{"compound": "Mn4O7", "space_group": "P-1", "method": "r2SCAN+U", "bulk-to-shear modulus ratio": 2.29, "longitudinal elastic wave velocity (vl) [km s⁻¹]": 7.49, "transverse acoustic velocity [km s⁻¹]": 3.94, "average elastic wave velocity vm [km s⁻¹]": 4.40, "Debye temperature [K]": 608, "glass limit of κ_lat [W/m·K]": 1.8}
{"compound": "Nb3V", "space_group": "Fm-3m", "method": "r2SCAN", "PDOS(EF) of niobium 4d orbitals per eV per atom of Nb": 0.73, "PDOS(EF) of vanadium 3d orbitals per eV per atom of V": 0.87}
{"compound": "thallium jarosite (TlFe3(SO4)2(OH)6)", "method": "r2SCAN+U", "ab-plane effective electron mass [m_e]": 3.5}
{"compound": "Zr3Pt4Sb4", "space_group": "I-42m", "method": "r2SCAN", "modulus of elasticity in shear [GPa]": 53.0, "modulus of elasticity [GPa]": 139, "Poisson coefficient": 0.31, "ρ_calc [g/cc]": 10, "bulk modulus B [GPa]": 123, "elastic anisotropy index Aᵁ": 0.13}
{"compound": "BaCaF5", "space_group": "Pmmm", "method": "HSE06", "calculated single-spin-channel band gap [eV]": 9.79}
{"compound": "RbCaBiBr6", "space_group": "P312", "method": "HSE06", "calculated lowest direct bandgap [eV]": 4.35, "calculated E_gap with SO coupling [eV]": 3.20, "calculated min. direct gap (incl. SOC) [eV]": 3.20}
{"compound": "Sr6CdSn(BO3)6", "space_group": "R-3", "method": "r2SCAN", "modulus of elasticity in shear [GPa]": 43.1, "modulus of elasticity [GPa]": 111, "Poisson coefficient": 0.28, "ρ_calc [g/cc]": 4.62, "bulk modulus B [GPa]": 82.2, "elastic anisotropy index Aᵁ": 0.46}
{"compound": "CsCoOsP2", "space_group": "I-4m2", "method": "r2SCAN", "ε1 at 633 nm": 11, "ε″(633 nm)": 13}